First-principles data

Within MS2, La6As2PSb3 [C2/m, no. 12] (remark: doubtful: it includes the strain energy of another functional's geometry) is found to have a La2AsSb–La2PSb mixing energy (R-3m endmembers as reference) of 0.928 meV atom⁻¹.